Simulation summary

Compound & Space group & Case & Method & Result \\
\hline
Rh$_{5}$Ga$_{2}$As & Pbam, No. 55 & +1% biaxial strain parallel to (100) & GGA-PBEsol & volume 13.8 Å³/atom \\
GeSi$_{2}$O$_{6}$ & C2, No. 5 & - & AM05 & electron effective mass 0.55 m_e \\